First-principles data

trigonal ZnLiNaSe2 (space group P3m1, #156) was studied in DFT (PBEsol), where its θD^el equals 271.0 K.

Within DFT (PBEsol), rhombohedral Sc2ZnO (space group R3m, #160) is found to have a θD^el of 325.3 K.

Within DFT-LDA, rhombohedral InYSTe (space group R3m, #160) is found to have a θD^el of 200.5 K.

orthorhombic Be3HgS2Se2 (space group Pmm2, #25) was studied in DFT (PBEsol), where its θD^el equals 352.0 K.

Within HSE06 hybrid DFT, NbTiC2 (space group Pmmn) is found to have a θD^el of 876.5 K.

Within HISS, tetragonal GaRuMg (space group I4mm, #107) is found to have a θD^el of 414.9 K.

Within DFT (PBEsol), monoclinic ScIn2AsS3 (space group Cm, #8) is found to have a θD^el of 177.2 K.

rhombohedral Cd3Ba3SbAs2H3 (space group R3, #146) was studied in DFT (PBEsol), where its θD^el equals 249.2 K.

Within DFT (PBEsol), monoclinic HgZnPd4Ca4 (space group C2/m, #12) is found to have a θD^el of 247.8 K.

monoclinic Al4ScLuS8 (space group C2/m, #12) was studied in DFT (PBEsol), where its θD^el equals 344.9 K.

orthorhombic TiB (space group Pnma, #62) was studied in r2SCAN meta-GGA, where its θD^el equals 985.6 K. In experiments on TiB (Pnma), the Debye temperature is 662 K (calorimetric, traces of TiB2, low-temperature specific heat).

monoclinic BiLaNa2Te2S2 (space group P2/m, #10) was studied in PET-OMat-S (machine-learned potential), where its θD^el equals 204.6 K.